LC-ωPBE-D3(BJ)/SMD//B3LYP-D4 run on aqueous-phase H2O2 oxidation of the Si-H bond in SiH2F-H, 3 additional explicit water molecules, 1 M etchant, stepwise oxidation, alternative to the lowest pathway found (remark: this method missed its lab check; rough, as a constrained structure stands in for a saddle) finished: overall free-energy barrier ΔG‡ (25 °C, largest climb from the reactants or any earlier minimum) = 121.8 kJ mol⁻¹
LC-ωPBE-D3(BJ)/SMD//B3LYP-D4 run on reaction of Si(NH2)3-NH2 (SiN cluster model) with liquid water to break the Si-N bond, pure water, 3 explicit water molecules added, via the associative pathway (remark: this method missed its lab check; ωB97M-V's Si-N barriers are far below those from measured etch rates) finished: overall free-energy barrier ΔG‡ (25 °C, largest climb from the reactants or any earlier minimum) = 72.1 kJ mol⁻¹, log10 k (Eyring, per bond, k in s⁻¹, 25 °C, pure water) = 0.2
LC-ωPBE-D3(BJ)/SMD//B3LYP-D4 run on aqueous cleavage of the Hf-O bond of Hf(OH)3-OZr(OH)3 (a cluster model of doped or mixed HfO2) by HF, microsolvated by 3 extra waters, 1 mol/L etchant, metal binds the entering ligand first (remark: this method missed its lab check; the metal has fewer neighbors than in many solids, so may react far more easily than its film; the metal may hold too few waters; ωB97M-V's barriers on metals are below measured ones; forms with a further bridge, which can be much lower, were left out) finished: overall free-energy barrier ΔG‡ (25 °C, largest climb from the reactants or any earlier minimum) = 74.4 kJ mol⁻¹, log10 of the pseudo-first-order Eyring rate constant per bond in s⁻¹ at 25 °C and 1 mol/L etchant = -0.2
LC-ωPBE-D3(BJ)/SMD//B3LYP-D4 run on aqueous-phase hydrolysis of the Al-Sb linkage by water in the Al(OH)2(H2O)-SbH2 cluster representing AlSb, hydrolysis in pure water, 3 additional explicit water molecules (remark: this method missed its lab check; the metal has fewer neighbors than in many solids, so may react far more easily than its film; the metal may hold too few waters; ωB97M-V's barriers on metals are below measured ones) finished: overall free-energy barrier ΔG‡ (25 °C, largest climb from the reactants or any earlier minimum) = 29.7 kJ mol⁻¹, log10 k (Eyring, per bond, k in s⁻¹, 25 °C, pure water) = 7.6
r²SCAN-D4/SMD//B3LYP-D4 run on Si–N bond cleavage in Si(OH)3-NHSi(CH3)3 (a cluster model of SiCN) by OH⁻ in aqueous solution, associative alternative to the lowest reaction path identified, at 1 M etchant with 3 more explicit waters (remark: this method missed its lab check; ωB97M-V's Si-N barriers are far below those from measured etch rates) finished: overall free-energy barrier ΔG‡ (25 °C, largest climb from the reactants or any earlier minimum) = 56.0 kJ mol⁻¹
r²SCAN-D4/SMD//B3LYP-D4 run on F⁻-mediated splitting of GeH(SiH3)2-SiH3 (SiGe model cluster) at its Ge–Si bond under aqueous conditions, 3 more waters included explicitly, 1 mol dm⁻³ etchant, proceeds directly with no adduct (remark: this method missed its lab check; ωB97M-V's barriers for Ge and SiGe are far above those from measured etch rates) finished: overall free-energy barrier ΔG‡ (25 °C, largest climb from the reactants or any earlier minimum) = 180.3 kJ mol⁻¹, log10 of the pseudo-first-order Eyring rate constant per bond in s⁻¹ at 25 °C and 1 mol/L etchant = -18.8
PBE0-D3(BJ)/SMD//B3LYP-D4 run on Si–O bond cleavage in the silicon oxynitride cluster model Si(NHSiH3)(OSiH3)(OH)-OSiH3 by OH⁻ in aqueous solution, explicit solvation by 3 further H2O, 1 mol dm⁻³ etchant, by an associative mechanism (remark: this method missed its lab check) finished: overall free-energy barrier ΔG‡ (25 °C, largest climb from the reactants or any earlier minimum) = 52.6 kJ mol⁻¹, log10 of the pseudo-first-order Eyring rate constant per bond in s⁻¹ at 25 °C and 1 mol/L etchant = 3.6
ωB97M-V/SMD//B3LYP-D4 run on aqueous cleavage of the Hf-O bond of Hf(OH)3-OAl(OH)2(H2O) (a cluster model of doped or mixed HfO2) by HF, microsolvated by 3 extra waters, 1 mol/L etchant, metal binds the entering ligand first (remark: this method missed its lab check; the metal has fewer neighbors than in many solids, so may react far more easily than its film; the metal may hold too few waters; ωB97M-V's barriers on metals are below measured ones; forms with a further bridge, which can be much lower, were left out) finished: overall free-energy barrier ΔG‡ (25 °C, largest climb from the reactants or any earlier minimum) = 51.7 kJ mol⁻¹, log10 of the pseudo-first-order Eyring rate constant per bond in s⁻¹ at 25 °C and 1 mol/L etchant = 3.7